First-principles data

- Na₂S₄SrTh (P2/m, No. 10): r2SCAN+rVV10 mh* at 5° from [101] 0.84 m₀, hole effective mass along the b axis 3.3 m₀, mh* at 7° from [10−1] 8.9 m₀
- Ba₃S₇Zr₂ (Cmmm, No. 65): r2SCAN+rVV10 m*h,a 0.93 m₀, hole effective mass along the b axis 1.1 m₀, effective mass of holes in the c direction 47 m₀